First-principles data

We ran HSE06 on Nb10Pb7 (space group P-31m) (-1.6% biaxial strain in the (0001) plane) and found that its calculated bandgap is 0.0 eV. When HfN<sub>3</sub>TiZr (space group Cm) is calculated with optB88-vdW, the calculated bandgap is 0.0 eV. When GeTa<sub>8</sub> (space group I4/mmm) is calculated with r²SCAN, the enthalpy of formation is -0.1 eV per atom. When TaZr2TiN2 (space group Amm2) is calculated with r²SCAN, the V/N is 14 Å^3/atom.